Computed values

Within HSE, Ca on Ga's site next to Li on Ga's site in beta-Ga2O3 (C2/m) (charge -2, spin 1/2, on the Ga site with 4 O at a mean 1.84 Å and the Ga site with 6 O at a mean 2.00 Å, about C1 symmetry, nucleus: Ga with 4 O at 1.78 to 1.89 Å, 3.01 Å from the atom with the most spin) (remark: the isotropic part lacks core polarization) is found to have a ⁶⁹Ga principal hyperfine coupling constant (smallest in magnitude) of -6.33 MHz, a ⁶⁹Ga principal hyperfine coupling constant (second largest in magnitude) of -7.95 MHz and a principal value of A(⁶⁹Ga) with the greatest magnitude of -7.98 MHz.